Computed values

hydroxylated monoclinic HfO2(-111), with 2.3 terminal OH and 2.3 bridging OH per nm², reaction O-W(NtBu)2(NMe2)* + H2O → O-W(NtBu)2(OH)* + HNMe2 (co-reactant's ligand exchange; following O-H* + W(NtBu)2(NMe2)2 → O-W(NtBu)2(NMe2)* + HNMe2; the grafted W is bonded to two O of the surface), 1.31 nm² cell
functional: rev-vdW-DF2//r2SCAN+rVV10
remark: r2SCAN+rVV10 missed its lab check on barriers; a higher saddle may lie on the way; the barrier may be largely the molecule's release from another site
activation energy from the adsorbed state: 1.96 eV
saddle-point energy relative to the separated reactants: 0.81 eV
E$_{a}$,rev (from adsorbed products): 1.72 eV

α-cristobalite SiO$_{2}$(101) slab terminated by 4.9 single Si–OH groups per nm² of surface, etch step (*O)SiF3 + HBr(g) → *OH + SiBrF3(g) (HBr breaking the last Si-O back bond; once the site has reacted with 2 HF), cell area 1.63 nm²
functional: HSE06-D3(BJ)//r2SCAN+rVV10 with a ωB97M-V cluster correction
remark: r2SCAN+rVV10 missed its lab check on barriers; a higher saddle may lie on the way; the saddle covers only a later part of the step
activation energy from the adsorbed state: 1.28 eV

H-terminated Si(111) (one H per surface Si atom), reaction Si-H* + SiH(NMe2)3 → Si-SiH(NMe2)2* + HNMe2 (ligand exchange on a hydrogen-ended surface), cell area 1.15 nm²
functional: RPBE//r2SCAN+rVV10
remark: not checked against measurements; a higher saddle may lie on the way; the saddle covers only part of the step
activation energy from the adsorbed state: 1.75 eV
relative energy of the TS (separated reactants = 0): 2.20 eV
activation barrier for the reverse reaction, starting from the adsorbed products: 1.29 eV
overall kinetic barrier (largest E$_{later}$ − E$_{earlier}$ over all pairs of states, counting desorption): 2.20 eV

hydroxylated wurtzite-structure ZnO(10$\bar{1}$0) slab with 3.0 on-top OH, 3.0 bridging OH and 3.0 H$_{2}$O per nm², reaction O-H* + SiH2Cl2 → O-SiH2Cl* + HCl (first ligand exchange), 1.34 nm² supercell
functional: RPBE//r2SCAN+rVV10
remark: r2SCAN+rVV10 missed its lab check on barriers; a higher saddle may lie on the way
reaction barrier, largest energy increase from a minimum to a saddle: 0.48 eV
saddle-point energy relative to the separated reactants: 0.76 eV
reverse barrier (largest rise from a minimum to a saddle): 0.98 eV
overall kinetic barrier for reaction and desorption (largest cumulative climb between any state and a later one): 0.76 eV

fluorinated α-Al2O3(0001), with 10.2 F per nm², ligand transfer F* + B(CH3)3 → CH3* + BF(CH3)2, which hands CH3 to a top Al atom (originally bonded to 2 O and 2 F), 1.37 nm² cell
functional: RPBE//r2SCAN+rVV10
remark: r2SCAN+rVV10 missed its lab check on barriers; the starting site has a lower form
activation energy from the adsorbed state: 0.44 eV
transition-state energy vs. reactants at infinite separation: 0.94 eV
reverse activation barrier relative to the adsorbed products: 0.25 eV

(10$\bar{1}$0) surface of β-Si$_{3}$N$_{4}$ terminated by NH$_{2}$ (4.5 nm⁻²) and NH (4.5 nm⁻²), etch step (*N)3Si(NH2) + HCl(g) → (*N)3SiCl + NH3(g) (HCl replacing NH2), cell area 1.32 nm²
functional: rev-vdW-DF2//r2SCAN+rVV10
remark: r2SCAN+rVV10 missed its lab check on barriers; a higher saddle may lie on the way; a lower path may exist; a proton is already shared or passed in the adsorbed state; the saddle covers only a later part of the step
activation energy from the adsorbed state: 1.28 eV

vitreous MgAl$_{2}$O$_{4}$, reaction Al-O + HF → Al-F + H-O of one molecule with one Al-O bond, for the bond with the lowest-energy transition state found
functional: r2SCAN on r2SCAN+rVV10 geometries
remark: barely checked against measurements; a learned potential made the glass; probably about 0.2 eV too low, to judge by coupled cluster on molecules; the search is unsure in glasses with a metal; the molecule may have easier ways to react; the attacked bond doesn't fully break; a higher saddle may lie on the way; includes the molecule's move from another atom, where it may react more easily
activation energy E$_{a}$ from the lowest-energy pre-reaction state at the bond: 0.11 eV

Si-rich a-SiN:H with 13 at.% H (Si$_{52}$N$_{56}$H$_{16}$ model), reaction Si-H + H2 → Si-H + H2 of one molecule with one Si-H bond, for the bond with the lowest-energy transition state found
functional: r2SCAN on r2SCAN+rVV10 geometries
remark: barely checked against measurements; the glass is a bond-switching model; probably about 0.2 eV too low, to judge by coupled cluster on molecules
activation energy E$_{a}$ from the lowest-energy pre-reaction state at the bond: 1.91 eV

(001)-(2×1) surface of Ge, clean away from the reaction site, reaction AsH* → As* + H* (decomposition of an adsorbed fragment; the group's H moves to a surface Ge atom that is two bonds from its site) bridging the two atoms of one dimer (Ge and Ge), 2.56 nm² supercell
functional: rev-vdW-DF2//r2SCAN+rVV10
remark: r2SCAN+rVV10 missed its lab check on barriers
E$_{act}$: 1.02 eV
reverse barrier: 0.53 eV

HfF$_{4}$(100) slab, ligand transfer F* + HBr → Br* + HF, which hands Br to a top Hf atom (originally bonded to 6 F), 1.52 nm² supercell
functional: RPBE//r2SCAN+rVV10
remark: r2SCAN+rVV10 missed its lab check on barriers; a lower path may exist
activation energy from the adsorbed state: 0.32 eV
transition-state energy vs. reactants at infinite separation: 0.53 eV
reverse activation barrier relative to the adsorbed products: 0.08 eV

Cl-terminated Si$_{0.5}$Ge$_{0.5}$(100)-(2×1) surface with one Cl per dimer atom, etch step (*Ge)(*Si)GeCl2 + Cl(g) → (*Si)GeCl3 + *Ge• (Cl• breaking the Ge-Ge back bond; once the site has reacted with 1 Cl2), at a site where one Ge atom starts bonded to Cl at 2.18, Cl at 2.27, Si at 2.44, Ge at 2.53 Å, 1.22 nm² cell
functional: RPBE//r2SCAN+rVV10
remark: r2SCAN+rVV10 missed its lab check on barriers; includes the strain of a crowded layer; one random arrangement of the alloy; semilocal DFT tends to lower or remove radicals' barriers; the saddle may be that of another motion
activation energy from the adsorbed state: 0.32 eV
reverse barrier: 1.45 eV

(110)-oriented rutile TiO$_{2}$ with a bare surface, ligand transfer O* + PCl3 → O-PCl2* + Cl*, which hands Cl to a top Ti atom (originally bonded to 5 O), 1.15 nm² supercell
functional: r2SCAN+rVV10
remark: not checked against measurements; a higher saddle may lie on the way; a lower path may exist; a spin crossing wasn't calculated; its electronic state is in doubt; other bonds change too; sensitive to the slab's thickness; the saddle covers only a later part of the step; the surface has already gained unpaired spins
activation energy from the adsorbed state: 0.01 eV
overall activation barrier (maximum energy increase from any state to a subsequent one): 0.01 eV